DFT results

initially clean Al(110) with 2.2 Br atoms added per nm², recoil ejection of Br from the surface, kick along the outward normal to the Br atom, which has 1 Br-Al bond to the surface and is outermost, 0.90 nm² cell at 0 K, one trajectory after a recoil of 3.346 eV, the departing fragment being the kicked atoms with any ligands that hung on them, less any that have broken away by r2SCAN molecular dynamics => normal kinetic energy of the departing fragment at 21.57 fs 2.54 eV, normal kinetic energy of the departing fragment at 40.65 fs 1.72 eV, normal kinetic energy of the departing fragment at 71.81 fs 0.69 eV, normal kinetic energy of the departing fragment at 124.84 fs 0.87 eV, normal kinetic energy of the departing fragment at 156 fs 0.75 eV, normal kinetic energy of the departing fragment at 239.95 fs 0.47 eV
clean amorphous HfO$_2$ after replacing O with 2 Cl at 2.5 nm⁻², recoil ejection of HfCl from the surface, single trajectory, E$_{recoil}$ = 19.79 eV, HfCl with its bridging ligands kicked collectively along the outward normal, 3 Hf–O + 3 Hf–Cl + 1 Cl–Hf bonds to the surface, Hf depth 3.63 Å below the top atom, cell area 1.19 nm², 0 K, leaving fragment = kicked atoms + ligands still attached − any lost by r2SCAN molecular dynamics (remark: may be off, as the trajectory didn't conserve energy well; a learned potential made the glass) => normal kinetic energy of the departing fragment at 410.27 fs 1.51 eV, normal kinetic energy of the departing fragment at 452.27 fs 1.25 eV, normal kinetic energy of the departing fragment at 506.12 fs 0.92 eV
wurtzite ZnO(10$\bar{1}$0), initially bare, with O replaced by 2 F at 0.7 per nm², recoil ejection of Zn from the surface, kick along the outward normal to the Zn atom, which has 2 Zn-O and 2 Zn-F bonds to the surface and lies 1.36 Å below the highest atom, 1.34 nm² cell at 0 K, one trajectory after a recoil of 9.324 eV, the departing fragment being the kicked atoms with any ligands that hung on them, less any that have broken away by r2SCAN molecular dynamics => normal kinetic energy of the departing fragment at 117.8 fs 1.71 eV, normal kinetic energy of the departing fragment at 144.04 fs 0.82 eV
initially bare TiN(100) slab with O in place of N at 8.4 per nm², recoil ejection of TiO3 from the surface, outward-normal kick to the whole TiO$_3$ group incl. shared ligands, 2 Ti-N and 12 O-Ti bonds to the surface, Ti 0.36 Å below the highest atom, 0.71 nm² cell, 0 K, one trajectory, 23.21 eV recoil, departing fragment = kicked atoms plus ligands that stayed on them, minus any that broke away by r2SCAN molecular dynamics => normal kinetic energy of the departing fragment at 7.99 fs 21.06 eV, normal kinetic energy of the departing fragment at 16.32 fs 17.73 eV, normal kinetic energy of the departing fragment at 24.79 fs 14.17 eV, normal kinetic energy of the departing fragment at 34.92 fs 10.23 eV, normal kinetic energy of the departing fragment at 47.18 fs 6.95 eV, normal kinetic energy of the departing fragment at 60.99 fs 4.84 eV
reconstructed a-SiO$_2$ surface with F, recoil ejection of SiF from the surface, single trajectory, 23.14 eV kick to the whole SiF group along the outward normal (3 Si-O surface bonds, Si 1.22 Å below the topmost atom), 1.45 nm² cell at 0 K, fragment taken as the kicked atoms with the ligands they carried, less any lost on the way by r2SCAN molecular dynamics (remark: a learned potential made the glass) => normal kinetic energy of the departing fragment at 72.21 fs 0.62 eV, normal kinetic energy of the departing fragment at 102.9 fs 0.47 eV, normal kinetic energy of the departing fragment at 136.59 fs 0.41 eV
β-Si3N4(0001) with 6.0 NH2 and 6.0 NH per nm², then modified (NH2 replaced by Cl: 0.7 per nm²), recoil ejection of SiCl from the surface, kick along the outward normal to the group SiCl as a whole, which has 3 Si-N bonds to the surface and whose Si lies 2.30 Å below the highest atom, 1.50 nm² cell at 0 K, one trajectory after a recoil of 37.37 eV, the departing fragment being the kicked atoms with any ligands that hung on them, less any that have broken away by r2SCAN molecular dynamics => normal kinetic energy of the departing fragment at 5.08 fs 34.91 eV, normal kinetic energy of the departing fragment at 10.23 fs 30.44 eV, normal kinetic energy of the departing fragment at 15.46 fs 26.65 eV, normal kinetic energy of the departing fragment at 21.62 fs 23.91 eV, normal kinetic energy of the departing fragment at 26.93 fs 22.38 eV, normal kinetic energy of the departing fragment at 33.24 fs 20.56 eV
reconstructed OH-terminated amorphous InGaZnO$_4$ after substitution of OH by Br at an areal density of 6.9 nm⁻², recoil ejection of ZnBr from the surface, kick along the outward normal to the group ZnBr as a whole with ligands that it shared with its neighbours, which has 2 Zn-O, 1 Zn-Br, 1 Br-In and 1 Br-Zn bonds to the surface and whose Zn lies 1.66 Å below the highest atom, 1.16 nm² cell at 0 K, one trajectory after a recoil of 4.775 eV, the departing fragment being the kicked atoms with any ligands that hung on them, less any that have broken away by r2SCAN molecular dynamics (remark: may be off, as the trajectory didn't conserve energy well; a learned potential made the glass) => normal kinetic energy of the departing fragment at 218.04 fs 0.92 eV, normal kinetic energy of the departing fragment at 269.03 fs 0.60 eV, normal kinetic energy of the departing fragment at 326.03 fs 0.78 eV, normal kinetic energy of the departing fragment at 371.03 fs 0.69 eV, normal kinetic energy of the departing fragment at 449.03 fs 0.32 eV, normal kinetic energy of the departing fragment at 524.03 fs 0.44 eV